First-principles data

formula; symmetry; case; functional; M_tot(host cell + one As atom) − M_tot(host cell) [Bohr magnetons]
Ruddlesden–Popper Sr₄Ti₃O₁₀; -; As in an interstitial position (Asᵢ); DFT (r2SCAN); 1
Sc₄HfN₅; Immm, #71; As in an interstitial position (Asᵢ); DFT (r2SCAN); 0.00
NiPt₃Si₄; P2₁/m, #11; As in an interstitial position (Asᵢ); DFT (r2SCAN); 0.00
Co₂AlSi₂; P3̄m1, #164; As in an interstitial position (Asᵢ); DFT (r2SCAN); 0.00